Computed values

HSE06 + Boltzmann transport with a constant mean free path gives tetragonal LaIrIn5 intermetallic in P4/mmm (r²SCAN geometry) (remark: the same calculation in r2SCAN missed its lab check) a normal Hall coefficient at 295 K (low field along a, negative for n-type conduction) of 1.33 ×10⁻¹⁰ m³/C, an ordinary Hall resistivity per unit field ρH/B at 295 K for weak B along c (negative for electron-like conduction) of -5.51 ×10⁻¹⁰ m³/C and a low-field ordinary Hall constant at 295 K, averaged over field directions (positive if hole-like) of -0.949 ×10⁻¹⁰ m³/C.

PBEsol + Boltzmann transport with a constant relaxation time predicts that rock-salt yttrium arsenide in Fm-3m (r²SCAN geometry) (remark: the same calculation in r2SCAN missed its lab check on Hall coefficients for a constant mean free path; the mean Hall coefficient's sign depends on the scattering that is assumed) has a normal Hall coefficient at 295 K (low field, negative for n-type conduction) of -7.46 ×10⁻¹⁰ m³/C.

r2SCAN + Boltzmann transport with a constant relaxation time predicts that Al in Fm-3m (r2SCAN structure) (remark: this method missed its lab check on Hall coefficients for a constant mean free path) has a normal Hall coefficient at 295 K (low field, negative for n-type conduction) of 0.010 ×10⁻¹⁰ m³/C.

r2SCAN + Boltzmann transport with a constant relaxation time predicts that orthorhombic Ni3Sb (r2SCAN-optimized geometry with lattice parameters a < c < b) (remark: this method missed its lab check on Hall coefficients for a constant mean free path) has a normal Hall coefficient at 295 K (low field along a, negative for n-type conduction) of 1.35 ×10⁻¹⁰ m³/C, an ordinary Hall effect (OHE) coefficient in a weak b-axis magnetic field at 295 K (negative for electrons) of -0.266 ×10⁻¹⁰ m³/C, an ordinary Hall resistivity per unit field ρH/B at 295 K for weak B along c (negative for electron-like conduction) of 0.098 ×10⁻¹⁰ m³/C and a low-field ordinary Hall constant at 295 K, averaged over field directions (positive if hole-like) of 0.394 ×10⁻¹⁰ m³/C.